Sc4TiVNi6 (C2/m), at p = 15 GPa by HISS → DOS within ~0.4 eV of EF 0.371 states/eV per atom
InGaAl2Sb4 (I-4) by PET-OMat-S (machine-learned potential) → bulk modulus K 46 GPa